DFT results

a-InGaZnO4 at a low density of 5.24 g/cm³, O atom (of a hydroxyl; neighbours Ga at 1.94 Å (which has 5 O), In at 2.31 Å (6 O); H at 0.968 Å; 0.97 Å from the defect) at interstitial H (charge +1; as a hydroxyl; nearest metals Ga at 2.4 Å, Ga at 2.6 Å, In at 2.8 Å, In at 3.1 Å and Zn at 3.3 Å) by r²SCAN with a full core hole (remark: such values missed their lab check; a learned potential made the glass; includes a lasting rearrangement of the glass) → ΔE_onset (O K-edge XAS, relative to the same atom without the defect) 2.19 eV, ΔE_centroid (O K-edge XAS, relative to the same atom without the defect) 0.81 eV